crystal & space group & system & functional & remark & result \\
\hline
ZrHf$_{2}$MoSi$_{8}$ & C222 & same cell size and shape as ZrTi$_{2}$MoSi$_{8}$ & RPBE & - & density of states within about 0.4 eV of the Fermi level 0.281 states/eV per atom \\
LiVO$_{2}$ & I4$_{1}$/amd & uniaxial strain ε = +2.4% along [110] & LDA & - & density of states within about 0.4 eV of the Fermi level 0.579 states/eV per atom; largest spin moment on one atom 1.418 μB \\
Zr$_{5}$TiN$_{6}$ & C2/m & - & r²SCAN+rVV10 & - & density of states within about 0.4 eV of the Fermi level 0.353 states/eV per atom \\
RuCoCu4Al6 & P2/m & at 6 GPa & LDA & - & density of states within about 0.4 eV of the Fermi level 0.421 states/eV per atom \\
SrAl$_{3}$Ga & F222 & - & PBE+D3(BJ) & - & density of states within about 0.4 eV of the Fermi level 0.251 states/eV per atom \\
CoNi4Si10 & I4/mmm & - & r2SCAN & - & density of states within about 0.4 eV of the Fermi level 0.196 states/eV per atom \\
AuSbAsCl & P3m1 & P = 2 GPa & PBE+D3(BJ) & - & density of states within about 0.4 eV of the Fermi level 0.425 states/eV per atom \\
YSc$_{2}$N$_{3}$ & C2/m & uniaxial strain ε = -0.75% along [010] & LDA & - & density of states within about 0.4 eV of the Fermi level 0.046 states/eV per atom; energy relative to the unstrained cell 0.814 meV/atom; uniaxial stress, positive in tension -2.761 GPa \\
Hf$_{3}$NbO$_{8}$ & Amm2 & +1.5% (001) biaxial strain & WC & doubtful & density of states within about 0.4 eV of the Fermi level 0.308 states/eV per atom \\
SnTaSe2Te2 & Cm & - & PBE+D3(BJ) & doubtful: the average over energy may be far from the value at the Fermi level itself, and can even change the other way & density of states within about 0.4 eV of the Fermi level 0.592 states/eV per atom \\
WNb$_{3}$S$_{7}$Se & P3m1 & - & PBE+D3(BJ) & doubtful & density of states within about 0.4 eV of the Fermi level 0.532 states/eV per atom \\
TaNbMo$_{4}$P$_{6}$ & Cm & (100) in-plane biaxial strain of -4.5%, no out-of-plane cell relaxation & r2SCAN & doubtful: the average over energy may be far from the value at the Fermi level itself, and can even change the other way & density of states within about 0.4 eV of the Fermi level 0.381 states/eV per atom \\
TaTiN2 & P-6 & - & r2SCAN & - & density of states within about 0.4 eV of the Fermi level 0.337 states/eV per atom \\
TaW$_{2}$Mo$_{2}$C$_{5}$ & P3m1 & P3m1-ordered, unlike-pair fraction 20% & PBE & - & density of states within about 0.4 eV of the Fermi level 0.299 states/eV per atom \\
Sr$_{3}$Co$_{2}$O$_{5}$Cl$_{2}$ & I4/mmm & - & LDA & - & density of states within about 0.4 eV of the Fermi level 0.577 states/eV per atom; spin polarisation near the Fermi level -64.00 % \\
In$_{10}$GaSn & C2 & - & PBEsol & - & density of states within about 0.4 eV of the Fermi level 0.469 states/eV per atom \\
Hf2ZrCN2 & C2 & C2 order & RPBE & - & density of states within about 0.4 eV of the Fermi level 0.247 states/eV per atom \\
Hf$_{2}$WSiO$_{8}$ & R3m & - & r2SCAN & doubtful: a missing or small moment may come from starting with too little spin, or none & density of states within about 0.4 eV of the Fermi level 0.367 states/eV per atom \\
W$_{3}$VS$_{8}$ & P$\bar{6}$m2 & - & LDA & - & density of states within about 0.4 eV of the Fermi level 0.209 states/eV per atom; largest spin moment on one atom 0.002 μB \\
RuW$_{2}$NbO$_{8}$ & Cmmm & P = 9 GPa & PBE & doubtful & density of states within about 0.4 eV of the Fermi level 0.323 states/eV per atom \\
Sc2NbVGa4Sb4 & C222 & - & WC & - & density of states within about 0.4 eV of the Fermi level 0.521 states/eV per atom \\
HfHgGa & P$\bar{6}$m2 & - & SCAN & - & density of states within about 0.4 eV of the Fermi level 0.385 states/eV per atom \\
Sn$_{4}$S$_{3}$Se$_{3}$Te$_{2}$ & P3m1 & - & PBE+D3(BJ) & - & density of states within about 0.4 eV of the Fermi level 0.459 states/eV per atom \\
TaWS$_{2}$Se$_{2}$ & P3m1 & uniaxial strain ε = -1.2% along [1$\bar{1}$00] & LDA & doubtful: the average over energy may be far from the value at the Fermi level itself, and can even change the other way & density of states within about 0.4 eV of the Fermi level 0.360 states/eV per atom \\